DFT results

HSE06-D3//r²SCAN+rVV10 predicts that OH on α-cristobalite SiO2(101) with 4.9 single silanols per nm² (molecularly adsorbed at 0.61 per nm²) (remark: the same calculation in r2SCAN+rVV10 missed its lab check) has an adsorption energy (negative if bound) of -0.53 eV.
HSE06+D3(BJ)//r²SCAN+rVV10 predicts that a 6-atom indium nucleus on the surface of monolayer WSe2 (adsorbed without reacting with the surface) (remark: the same calculation in r2SCAN+rVV10 missed its lab check) has an energy of the heaped or upright form less the flat-lying form of 0.26 eV.
B2GP-PLYP-D3(BJ)//ωB97X-D3(BJ) predicts that the gas-phase dissociative ionization e⁻ + B(tBu)Cl2 → BCl2⁺ + tBu + 2 e⁻ (remark: not checked against measurements) has a thermochemical threshold energy at 0 K of 11.37 eV.
r²SCAN-D4//ωB97X-D3(BJ) gives the gas-phase DEA channel Sn(SiH3) + e⁻ → Sn⁻ + SiH3 (remark: not checked against measurements) a thermochemical threshold energy at 0 K of 0.73 eV.